Q: What does DFT-r2SCAN give for NaAlSi (space group P4/nmm) (remark: without LO-TO splitting)?
A: The ω_max(Γ) is 413 cm^-1.